| Crystal | Symmetry | Functional | Remark | Magnetization M [μ_B/atom] |
|---|---|---|---|---|
| Ba26LaO27 | Fm-3m | r2SCAN | - | 0.00 |
| AgAuAl2O4 | P-6m2 | r2SCAN | - | 0.00 |
| scandium monogermanide | P63/mmc | r2SCAN | - | 0.00 |
| Ti5O6 | Cc | r²SCAN+U | the magnetic order is undecided | 0.18 |
| Sc17Co8Ga7 | Fm-3m | r2SCAN | - | 0.00 |
| Mg2NiRhSb2 | P-4m2 | r2SCAN | - | 0.00 |
| Lu2SiO4(O2) | C2/c | r2SCAN | - | 0.00 |
| hollandite BaTi6O12 | I4/m | HSE06 | the magnetic order is undecided | 0.11 |
| Na2Ba3O4 | R-3m | r²SCAN+rVV10 | - | 0.00 |
| Ta3Ru8Al3Sn2 | R-3m | r²SCAN+rVV10 | - | 0.00 |
| Mo3NiGe4 | R3 | PBEsol | - | 0.00 |
| Bi2Ge3O9 | P63/m | r²SCANh | - | 0.00 |
| Li2Mg22N7F25 | Pmm2 | r²SCAN+rVV10 | - | 0.00 |
| Ac7ZnGa3ThN12 | P-1 | r²SCAN+rVV10 | - | 0.00 |
| Sc4Hf4Hg3PbB12 | P3m1 | r2SCAN | - | 0.00 |
| W3Te2Se4 | C2/m | r²SCAN+rVV10 | - | 0.00 |
| TiNbRh2 | I4/mmm | r2SCAN | the magnetic order is undecided | 0.00 |
| K3WO5 | C2/c | r²SCAN+U | - | 0.11 |
| Bi3IrSi4Te12 | R3 | r²SCAN+rVV10 | - | 0.00 |
| EuZr3C2N2 | R-3m | r2SCAN | the magnetic order is undecided | 0.00 |
| Th2Cr2C3 | C2/m | PBEsol | - | 0.00 |
| MgCd2As6O18 | R-3m | r²SCAN+rVV10 | - | 0.00 |
| UAl26B54 | P6/mmm | r2SCAN | the magnetic order is undecided | 0.02 |
| alpha-tin monoselenide | - | optB86b-vdW | - | 0.00 |